{"formula": "amorphous HfO2 surface with an OH density of 6.7 nm⁻²", "case": "MoCl5 adsorbed on a full inhibitor layer of bis(dimethylamino)dimethylsilane (bound by SiMe2(NMe2)2 + H* → SiC4H12N* + C2H7N; 1.7 per nm²), 1.19 nm² cell", "xc": "transition-state theory on rev-vdW-DF2//r2SCAN+rVV10", "remark": "not checked against measurements; one patch of a glass that a learned potential made; with estimated vibrations", "log10 of the rate constant of molecular desorption in s⁻¹ (250 °C)": 12.3}
{"formula": "gaseous Ga(py)Br3", "case": "from the crystal with space group P21/c, 4 formula units per primitive cell", "xc": "rev-vdW-DF2", "dipole moment [D]": 8.81, "mean Ga-Br bond length [Å]": 2.321, "mean Ga-N bond length [Å]": 2.061}
{"formula": "Mo native oxide, modeled as a-MoO3 with 4.1 OH/nm²", "case": "reaction Hf(OtBu)4 → Hf(OtBu)3* + OtBu* (Hf(OtBu)4 = tetrakis(tert-butoxo)hafnium), 1.46 nm² cell", "xc": "HSE06-D3(BJ)//r2SCAN+rVV10", "remark": "not checked against measurements; one patch of a glass that a learned potential made", "reaction energy (from the separated reactants to the adsorbed products) [eV]": -1.92}
{"formula": "IrF3 adsorbate on Ir(111)", "xc": "detailed balance with unit sticking on RPBE//rev-vdW-DF2", "remark": "the same calculation in rev-vdW-DF2 missed its lab check on binding energies", "log10 of the desorption rate constant in s⁻¹ (200 °C)": -12.7, "log10 of the desorption rate constant in s⁻¹ (300 °C)": -7.3, "log10 of the desorption rate constant in s⁻¹ (400 °C)": -3.6}
{"formula": "interstitial hydrogen in amorphous indium zinc oxide (In:Zn = 1:2)", "case": "156-atom sample no. 2", "xc": "r²SCAN", "remark": "a learned potential made the glass; the activation energy is too high, to judge by measurements; corrected for the glass's own relaxation", "long-range migration barrier from the deepest site (charge +1) [eV]": 1.50}
{"formula": "cation-codoped polar orthorhombic HfO2 containing Sc (9.38% of cation sites) and P (9.38% of cation sites)", "case": "stress-free, one quasi-random Hf26Sc3P3O64 cell, single domain, axis 1 the long one and 3 along the polarization as counted from fluorite", "xc": "GGA-PBEsol", "remark": "not checked against measurements", "elastic constant C44 [GPa]": 74, "elastic constant C55 [GPa]": 58, "elastic constant C66 [GPa]": 81}
{"formula": "amorphous mixed oxide of indium, gallium and zinc in the atomic proportions 3:1:2", "case": "Ga atom (bonded to 5 O; 3.82 Å from the defect) at an O vacancy holding one H (charge +1; as H on metal; the missing O was bonded to 3 In and 1 Zn; nearest metals Zn at 2.0 Å, In at 2.2 Å, In at 2.5 Å, In at 2.5 Å and In at 3.6 Å)", "xc": "LAK on r2SCAN geometries", "remark": "such values missed their lab check; a learned potential made the glass", "quadrupole coupling C_Q of ⁷¹Ga [MHz]": -13.7}
{"formula": "intermediate in the aqueous cleavage of the Ge-O bond of GeH3-OH by H2O2 (keeping its O-O bond)", "case": "3 further explicit waters, etchant at 1 mol/L, associative path; at this point: adduct", "xc": "B3LYP-D4/C-PCM", "Ge-O distance (bond to the leaving group) [Å]": 2.488}
{"formula": "β-Si3N4(10-10) after N → 3 Cl substitution at 3.0 sites/nm² on the clean surface", "case": "1.32 nm² cell", "xc": "HSE06//r2SCAN+rVV10", "remark": "a rebuilt layer, which a real surface needn't reach; this coverage is unstable against its neighbours, or a lower structure was missed", "highest occupied level of the slab's upper half (relative to vacuum) [eV]": -7.65, "lowest unoccupied level of the slab's upper half (relative to vacuum) [eV]": -2.32}
{"formula": "clean Ru(0001)", "case": "reaction HfCl4 → HfCl3* + Cl* at a full inhibitor layer of butylphosphonic acid (bound by BuPO3H2 → PC4H10O3* + ½ H2; 5.7 per nm²), 1.57 nm² cell, gas at 10 Pa", "xc": "transition-state theory on rev-vdW-DF2//r2SCAN+rVV10", "remark": "not checked against measurements; a higher saddle may lie on the way; an inhibitor lifts off the surface, over an unknown barrier; from a constrained structure, not a true saddle; includes a rearrangement of the surface; the inhibitors move aside, over an unknown barrier; the reference layer relaxed to a lower form; with estimated vibrations", "log10 of the rate constant of the reaction from the adsorbed state in s⁻¹ (250 °C)": -9.1}
{"formula": "zinc blende Ga0.75Sc0.25N with Gd on 12.5% of the cation sites", "case": "stress-free, one quasi-random Ga30Sc12Gd6N48 cell", "xc": "DFT-LDA", "remark": "not checked against measurements", "energy relative to the wurtzite phase [meV per formula unit]": 66.9}
{"formula": "aqueous Si–H oxidation of SiHF2-H with HO2⁻ as the oxidizing agent", "case": "3 further explicit waters, etchant at 1 mol/L, multistep oxidation", "xc": "ωB97M-V/SMD//B3LYP-D4", "remark": "this method missed its lab check; probably too high, as this functional overestimates saddles with a long O-O bond", "Gibbs energy barrier at 25 °C (largest rise from the reactants or any minimum reached first) [kJ/mol]": 82.2, "log10 of the Eyring rate per bond in s⁻¹ (25 °C, 1 mol/L of etchant)": -1.6, "log10 of the second-order Eyring rate constant per bond in L mol⁻¹ s⁻¹ (25 °C, dilute limit)": 8.1}
{"formula": "amorphous SiO2 with 4.1 OH per nm²", "case": "bis(ethylcyclopentadienyl)ruthenium adsorbed on a full inhibitor layer of 1,3-dimethylimidazol-2-ylidene (bound by IMe + H* → C5H9N2*; 0.7 per nm²), 1.45 nm² cell, gas at 10 Pa", "xc": "transition-state theory on HSE06-D3(BJ)//r2SCAN+rVV10", "remark": "not checked against measurements; one patch of a glass that a learned potential made; the slab has a lower form; with estimated vibrations", "log10 of the equilibrium fractional coverage by the intact molecule, ignoring reactions (250 °C)": -4.2}
{"formula": "amorphous mixed oxide of indium, gallium and zinc in the atomic proportions 2:1:1", "case": "In atom (bonded to 6 O; 3.71 Å from the defect) at an O vacancy (charge 0; the missing O was bonded to 2 In, 1 Ga and 1 Zn; nearest metals Ga at 1.7 Å, In at 2.0 Å, In at 2.2 Å, Zn at 2.2 Å and Zn at 3.1 Å)", "xc": "LAK on r2SCAN geometries", "remark": "such values missed their lab check, which had only other elements; a learned potential made the glass; it may ionize in a larger cell", "quadrupole coupling C_Q of ¹¹⁵In [MHz]": -265}
{"formula": "[ZnF4]²⁻ dianion in the aqueous phase", "case": "tetrahedral, singlet", "xc": "B3LYP-D4/C-PCM with no outer waters", "bond length from Zn to F [Å]": 1.938}
{"formula": "CCCHCO(ads) on CoSi2(111) with Si termination", "xc": "rev-vdW-DF2", "remark": "this method missed its lab check", "formation energy (against CH4(g), H2O(g) and H2(g)) [eV]": 6.56}
{"formula": "4H-SiC", "case": "Mg_Si–C_Si, 4H polytype, charge 0, C1 but nearly Cs symmetry, local vibrational mode: the highest of 4, mainly a stretch of C-C", "xc": "PBEsol at r2SCAN's lattice", "remark": "the ground state's spin is unsure", "harmonic wavenumber [cm-1]": 1219}
{"formula": "low-density a-InGaZnO4 (ρ = 5.24 g/cm³)", "case": "Ga atom (bonded to 5 O; 3.91 Å from the defect) at interstitial H (charge +1; as a hydroxyl; nearest metals Ga at 2.5 Å, Zn at 2.5 Å, Zn at 2.9 Å, In at 3.1 Å and In at 3.4 Å)", "xc": "HSE06 on r2SCAN geometries", "remark": "such values missed their lab check; a learned potential made the glass; the sign means little, as η is near 1", "quadrupole coupling C_Q of ⁷¹Ga [MHz]": -12.5}
{"formula": "interstitial H at the Σ3 (111)[1-10] symmetric tilt grain boundary in CsCl-type NiAl", "case": "1.76 solute atoms per nm²", "xc": "LAK + Landauer transport", "remark": "the same calculation in r2SCAN missed its lab check on pure metals' clean boundaries; may not be converged", "specific resistance added to the clean boundary's [fΩ m²]": 0.004, "specific resistance [fΩ m²]": 0.722, "mean electron reflection probability [%]": 43.8, "Landauer conductance per area [×10¹⁵ S/m²]": 0.6062}
{"formula": "H-covered Si(001)-2×1, strained by −1.5% in its plane", "case": "reaction H* + H* → H2(g) (recombinative desorption; both atoms leave one Si atom) with both atoms from the first of two neighbouring top atoms that aren't dimerised (SiH-H and SiH-H), 2.29 nm² cell", "xc": "transition-state theory on ωB97M-V//r2SCAN+rVV10", "remark": "r2SCAN+rVV10 missed its lab check on barriers; a higher saddle may lie on the way", "log10 of the rate constant of crossing the barrier in s⁻¹ (400 °C)": -1.1, "log10 of the rate constant of crossing the barrier in s⁻¹ (600 °C)": 2.6, "log10 of the rate constant of crossing the barrier in s⁻¹ (800 °C)": 5.0, "log10 of the rate constant of crossing the barrier in s⁻¹ (1000 °C)": 6.6}
{"formula": "isolated neutral P–Os diatomic system", "case": "lowest electronic state found, the interaction energy over the bare nuclei's repulsion", "xc": "scalar-relativistic r2SCAN", "remark": "not checked against measurements", "screening function (0.25 Å apart)": 0.161, "screening function (0.3 Å apart)": 0.123, "screening function (0.35 Å apart)": 0.0962, "screening function (0.4 Å apart)": 0.0764, "screening function (0.45 Å apart)": 0.0608, "screening function (0.5 Å apart)": 0.0486}
{"formula": "hexagonal BN", "case": "Er dopant on a B site", "xc": "r2SCAN+rVV10", "Bader charge of the Er atom (defect charge 0) [e]": 1.90, "Bader charge of the Er atom (defect charge -1) [e]": 1.83}
{"formula": "rock salt AlN with Zr on 6.25% of the cation sites and compensating vacancies on 2.08% of the cation sites", "case": "stress-free, one quasi-random Al44Zr3N48 cell", "xc": "r2SCAN+rVV10", "remark": "this method missed its lab check", "energy relative to the wurtzite phase [meV per formula unit]": 249.1}
{"formula": "CO/InP(110), clean surface", "case": "coverage 0.68 per nm², intact", "xc": "r2SCAN+rVV10", "deformation energy of the surface [eV]": 0.02, "deformation energy of the adsorbate [eV]": 0.00, "interaction energy of the deformed adsorbate and surface [eV]": -0.42, "nonlocal dispersion term of the adsorption energy [eV]": -0.10, "zero-point energy change on adsorption [eV]": 0.04, "highest harmonic wavenumber of the adsorbate [cm-1]": 2209}